First-principles data

* baddeleyite-type HfO<sub>2</sub>, P on the O site, threefold-coordinated O site, charge state +5, P relaxed off-site into an interstitial–vacancy-like configuration, free-carrier scattering neglected, defect concentration 1×10²⁰ cm⁻³, directionally averaged: PBEsol (partly with r2SCAN force constants) + T-matrix and Boltzmann transport (remark: the same calculation in r2SCAN missed its lab check on dopants that give free carriers; the host's anharmonic force constants fit less well than usual) phonon thermal conductivity at 300 K with the defect's mass mismatch but unchanged force constants 13.0 W/(m·K)
* bare, unpassivated amorphous InGaZnO<sub>4</sub>, surface Zn atom (bonded to 3 O, and to O of the adsorbate; 1.8 Å below the adsorbate-free surface's top heavy atom) beside intact adsorbed Mo(CO)6, coverage 0.86 × 10¹⁴ cm⁻²: r2SCAN ΔSCF on r2SCAN+rVV10 geometries (remark: its lab check passed, but had no case like this; one small patch, and a learned potential made the glass) zinc 2p3/2 core-electron binding energy shift (ΔCEBE) from the same level in the substrate 0.62 eV, initial-state part of BE(Zn 2p3/2) − BE(substrate Zn 2p3/2) 0.57 eV, relaxation contribution to the Zn 2p3/2 chemical shift with respect to the substrate peak 0.05 eV
* neutral complex [TaF<sub>2</sub>(OH)<sub>3</sub>(H<sub>2</sub>O)] in water, six-coordinate, distorted octahedral, singlet spin state: B3LYP-D4/C-PCM with no outer waters shortest Ta–F bond distance 1.953 angstrom, maximum Ta–F bond length 1.964 angstrom, shortest bond distance r(Ta–OH) 1.879 angstrom, max. tantalum–hydroxide bond length r(Ta–OH) 1.946 angstrom, bond length R(Ta–OH₂) 2.281 angstrom
* amorphous Si<sub>3</sub>N<sub>4</sub> film surface with NH<sub>2</sub> and NH site densities of 4.3 and 4.3 nm⁻², respectively, reaction [C6H4N3]* + Ru(tmm)(CO)3 → [C6H4N3]Ru(tmm)(CO)2* + CO (Ru(tmm)(CO)3 = tricarbonyl(trimethylenemethane)ruthenium) at a full inhibitor layer of benzotriazole (bound by benzotriazole + NH2* → C6H4N3* + NH3; 3.4 per nm²), 1.16 nm² surface unit cell, gas-phase pressure of 10 Pa: transition-state theory on rev-vdW-DF2//r2SCAN+rVV10 (remark: not checked against measurements; from a constrained structure, not a true saddle; its edge-sharing tetrahedra may be unusually reactive; one patch of a glass that a learned potential made; the final products' energy is unknown; the slab has a lower form; with estimated vibrations) log10(net TOF / s⁻¹) at 150 °C, without competing reactions -44.0, log10(net TOF / s⁻¹) at 250 °C, without competing reactions -35.6, log10(net TOF / s⁻¹) at 350 °C, without competing reactions -29.9
* three-coordinated Ge defect (2 × Ge, 1 × O neighbors) near the interface of Ge(001) with GeO<sub>2</sub>, 0.9 Å into the Ge from interface 1, total charge 0, reaction: Ge-H + H′2 → Ge-H′ + HH′: HISS (remark: one path at one site in one model; an end point may not be fully relaxed; not checked against measurements) initial-state energy relative to the isolated neutral passivated site and gas-phase H<sub>2</sub> 0.36 eV, ΔE of the final state (reference: passivated site alone at q = 0 and free H<sub>2</sub>) 0.20 eV
* Pt(111) without adsorbates, one impact of a neutral 6.8 eV Xe atom, incident angle 45° (0° = normal), undeflected path 1.31 Å from one Pt and 1.61 Å from a second, both in the topmost layer, sample at 0 K: r2SCAN molecular dynamics (remark: one trajectory, not a mean) maximum depth d<sub>max</sub> of Xe below the topmost host atom (negative above it) -1.78 angstrom, minimum over time of the distance from the projectile to the nearest Pt atom 2.29 angstrom, largest kinetic energy acquired by a recoiling Pt atom of the target 0.78 eV
* Gd-doped layered hexagonal AlN (8.33% of cation sites, layers held flat), epitaxially strained to the (0001) plane of the wurtzite phase at +2% biaxial strain, single Al<sub>44</sub>Gd<sub>4</sub>N<sub>48</sub> SQS: r²SCAN (remark: not checked against measurements) a-axis lattice constant 3.236 angstrom, c 4.457 angstrom
* amorphous In-Ga-Zn oxide (In:Ga:Zn = 1:3:6), Zn atom (bonded to 4 O at 1.92 to 2.27 Å), defect-free, quenched sample 1: r2SCAN with semicore states (remark: such values missed their lab check; a learned potential made the glass) electric quadrupole interaction constant C_Q(⁶⁷Zn) 35.7 MHz
* gas-phase reaction AsH2Br → AsH + HBr: ωB97M(2)//ωB97M-V (remark: not checked against measurements; the products need a change of spin) enthalpy of activation at 298 K (one step) 238.8 kJ/mol
* W(110) with 0.9 Cl/nm² on the terrace, etch step *WO2Cl + *Cl → WO2Cl2(g) (the W is an adatom, and takes Cl from the terrace), surface unit cell of 1.13 nm²: rev-vdW-DF2//r2SCAN+rVV10 (remark: not checked against measurements; a higher saddle may lie on the way) barrier height above an intermediate 0.80 eV, reverse activation energy from an intermediate 0.18 eV, overall activation energy with desorption included, taken as the largest climb from any state to a later one 4.71 eV
* the reaction dmap* + N2H4* → Hdmap* + NH2NH* on Cu(111), Hdmap: 1-dimethylamino-2-propanol, dmap: 1-dimethylamino-2-propoxide: harmonic transition-state theory on rev-vdW-DF2 (remark: this method missed its lab check on barriers) base-10 logarithm of the per-site forward rate constant in s⁻¹ at 200 °C and unit coverages 6.7, base-10 logarithm of the per-site forward rate constant in s⁻¹ at 300 °C and unit coverages 7.6, base-10 logarithm of the per-site forward rate constant in s⁻¹ at 400 °C and unit coverages 8.3, log10 of the backward rate constant in site⁻¹ s⁻¹ at 300 °C and unit coverages 10.9
* Ga-Zn-O in the amorphous phase (Ga:Zn at. ratio 2:1), O atom (bonded to 2 Ga and 1 Zn at 1.84 to 1.93 Å), defect-free quenched configuration #1: LAK on r2SCAN geometries (remark: such values missed their lab check; a learned potential made the glass) NQCC C_Q for ¹⁷O 5.00 MHz
* wurtzite AlN, H interstitial paired with O on the N site, charge +1, spin 1/2, about Cs symmetry, nucleus: N with 4 Al at 1.87 to 1.90 Å, 2.33 Å from the atom with the most spin, mean of 2 alike: HSE06 (remark: this charge is never the stable one) p-orbital spin population in the atom's PAW sphere 0.043 electrons
* Ga-Zn-O in the amorphous phase (Ga:Zn at. ratio 1:1), O atom (bonded to 2 Ga and 1 Zn; 2.62 Å from the defect) at an O vacancy holding one H (charge -1; as H on metal; the missing O was bonded to 2 Ga and 2 Zn; nearest metals Zn at 1.9 Å, Ga at 2.1 Å, Ga at 2.1 Å, Zn at 2.2 Å and Zn at 3.2 Å): HSE06 on r2SCAN geometries (remark: such values missed their lab check; a learned potential made the glass; metals trap two of the electrons, and in HSE06 such forms are almost never as stable as charge +1) NQCC C_Q for ¹⁷O 6.09 MHz
* amorphous InGaZnO_x (In/Ga/Zn molar ratio 4/1/1), O atom (bonded to 1 In and 2 Ga at 1.84 to 2.22 Å), defect-free quenched configuration #2: r2SCAN with semicore states (remark: such values missed their lab check; a learned potential made the glass) NQCC C_Q for ¹⁷O 4.18 MHz
* gaseous bis(acetylacetonato)nickel (Ni(acac)2), C atom (bonded to 3 H and C; one of 4 alike), isolated molecule: r2SCAN on r2SCAN+rVV10 geometries ground-state Bader charge of C 0.03 e, QTAIM charge of C in the presence of the core hole, including the hole's charge -1.11 e
* NiCp2 adsorbed on Ni/Si-terminated NiSi(111) precovered with 2.6 Si per nm², 1.54 nm² surface supercell: rev-vdW-DF2 minimum bond length from adsorbed-species carbon to surface silicon 1.93 angstrom, longest Ni-C bond length in the adsorbate 2.15 angstrom, longest C-C bond length in the adsorbate 1.56 angstrom
* Al<sub>0.75</sub>Sc<sub>0.25</sub>N (wurtzite), O content 6.25% of anion sites, compensating cation vacancies 2.08% of cation sites, (0001) thin film under +1% biaxial strain, one quasirandom Al<sub>35</sub>Sc<sub>12</sub>N<sub>45</sub>O<sub>3</sub> supercell, monodomain state: r2SCAN+rVV10 electronic (clamped-ion) part of the piezoelectric coefficient e33 -0.42 C/m², internal-strain contribution to the piezoelectric constant e33 2.72 C/m², elastic stiffness coefficient C33, clamped-ion contribution 373 GPa
* polar o-Hf<sub>0.5</sub>Zr<sub>0.5</sub>O<sub>2</sub> with 6.25% of the cations replaced by Al and 1.56% of the O sites left vacant as compensation, unstressed, one Hf<sub>15</sub>Zr<sub>15</sub>Al<sub>2</sub>O<sub>63</sub> SQS, uniform polarization inversion, SA-type oxygen displacement across the cation planes, Pbcm structure on the path: r2SCAN+rVV10 transition-state volume per cation 32.39 Å³, calculated VBM–CBM gap (at the transition state) 3.8 eV
* free-standing (001)-oriented anatase TiO<sub>2</sub> film (I41/amd, 6 cation layers thick), 2×2 surface supercell (57 Å²), each surface carrying 3 substitutional NH on O sites: r2SCAN on r2SCAN+rVV10 geometries (remark: not checked against measurements; sensitive to the arrangement of H) magnitude of the vacuum-level step across the film 0.00 eV
* Ga in place of one Mo atom 1.7 Å below the Si-terminated hexagonal MoSi2(10-11) surface, Ga relaxes off the site: r2SCAN+rVV10 on rescaled rev-vdW-DF2 geometries (remark: the same calculation in rev-vdW-DF2 missed its lab check on pure metals) substitution energy of Ga for Mo (Ga referenced to gas-phase GaH<sub>3</sub> minus 3/2 H<sub>2</sub>, Mo to solid Mo) 0.27 eV, energy of the impurity at this site relative to the same kind of site 4.6 Å deep (negative means more stable here) -2.36 eV
* AuCdLa [P-62m, #189], relaxed using the r2SCAN functional: r2SCAN + Boltzmann transport with a constant mean free path (remark: this method missed its lab check; the bands' parts of the mean Hall coefficient nearly cancel, so unequal scattering could change even its sign) apparent carrier concentration from the magnitude of the mean Hall coefficient at 295 K 9.11 ×10²² cm⁻³, Hall mobility at 295 K divided by the mean free path in nm 0.441 cm²/(V s)
* 4H-SiC(0001):H, reaction H* + H* → H2(g) (recombinative desorption) at two neighbouring top atoms (Si-H and Si-H), surface cell area 0.98 nm²: transition-state theory on r2SCAN+rVV10 (remark: this method missed its lab check on barriers; a spin crossing wasn't calculated) log10 of k in 1/s for the activated step at a temperature of 1100 °C 3.9, log10 of k in 1/s for the activated step at a temperature of 1350 °C 5.7, log10 of k in 1/s for the activated step at a temperature of 1600 °C 7.0
* the reaction Rh(hfac)* + O* → Rh* + CF3C(O)2CHC(CF3)O* on Rh(111), hfac: hexafluoroacetylacetonate: RPBE//rev-vdW-DF2 (remark: the saddle is only one stage's, and another may be higher; DFT didn't follow the whole path) energy barrier measured from the isolated adsorbed reactants 1.39 eV
* gas-phase dissociative electron attachment e⁻ + In(EtCp)Me2 → InMe2 + EtCp⁻: r2SCAN-D4//ωB97X-D3(BJ) (remark: not checked against measurements) thermodynamic energy threshold E<sub>thr</sub> at 0 K 0.79 eV
* shorted FeCAP made of (001)-oriented Pca21 Hf<sub>0.5</sub>Zr<sub>0.5</sub>O<sub>2</sub> and Mo(110) electrodes, 8 cation planes thick, ordered alloy, bcc Mo strained to fit the film, abrupt single-domain model, polarization counted from cubic fluorite, with 1/2 F added for each outermost cation at its top interface, polarized toward the top interface, at the interface that the polarization points away from: r2SCAN+rVV10 (remark: not checked against measurements) vertical distance between the outermost film cations and the electrode's surface plane 2.79 angstrom, electrode rumpling (first atomic layer) 0.27 angstrom, net charge of the nearer electrode half by Bader partitioning, normalised to interface area 3.11 e/nm², average net Bader charge of the outermost O in the film -1.24 e, signed distance from the film's outermost cation plane to its outermost oxygen atom (outward positive) 1.48 angstrom
* wurtzite BeO, Sb on the Be site, charge state +1: r2SCAN + T-matrix (remark: not checked against measurements; the defect's scattering is probably a little low; a weak resonance can come from the cell's size) resonance frequency for phonon scattering 1.8 THz
* transition state of the gas-phase ligand exchange WOCl4 + Al(N(CH3)2)3 → WO(N(CH3)2)Cl3 + Al(N(CH3)2)2Cl, step 2 of the 2-step path with 2S+1 = 1: ωB97X-D3(BJ) length of the W–Cl bond that is cleaved in the reaction 2.95 angstrom, Mayer bond index of the W-Cl bond that the reaction cleaves 0.27, length of the Al–N bond that is cleaved in the reaction 3.08 angstrom, Mayer bond index of the Al-N bond that the reaction cleaves 0.05, distance between the W and N atoms that become bonded in the reaction 1.95 angstrom, Mayer bond order (MBO) of the W–N bond created during the reaction 1.14
* surface step SiHCl<sub>3</sub>(ads) → SiCl<sub>3</sub>(ads) + H(ads) on CsCl-structured RuSi(110) with mixed Ru/Si termination: harmonic transition-state theory on RPBE//rev-vdW-DF2 (remark: the path may rise further; it probably has a faster way to split; only an estimate, as no saddle converged; the reactant is unbound in this method, so this means little) log10(k<sub>f</sub>/s⁻¹) at 200 °C 13.0, log10(k<sub>f</sub>/s⁻¹) at 300 °C 13.1, log10(k<sub>f</sub>/s⁻¹) at 400 °C 13.1
* clean Si(001)-(2×1) surface, reaction H2O(g) → OH* + H* (dissociative adsorption) at the two atoms of one dimer (bare Ge and bare Ge), surface cell area 2.36 nm²: RPBE//r2SCAN+rVV10 (remark: r2SCAN+rVV10 missed its lab check on barriers) transition-state energy relative to the separated reactants 0.68 eV, reverse activation energy 1.36 eV
* low quartz (O<sub>2</sub>Si), missing O atom paired with P on the Si site, spin magnetic moments of 0 and 1 μB in charge states +1 and 0, respectively, metastable in charge state 0: DD-r2SCAN trap level E<sub>t</sub> − E<sub>v</sub> (+/0) 7.30 eV, trap depth E<sub>c</sub> − E<sub>t</sub> (+/0) 3.28 eV
* Si<sub>2</sub>W(001) surface [I4/mmm, #139], outer planes as cut: W/Si/Si/W at depths of 0.0/1.3/2.6/3.9 Å, axes: 3.2 × 3.2 × 7.9 Å: rev-vdW-DF2 (remark: not checked against measurements) surface energy σ (at mid-range chemical potentials) 4.6 J m-2, surface energy σ (Si-poor limit) 4.2 J m-2, surface energy σ (Si-rich limit) 4.9 J m-2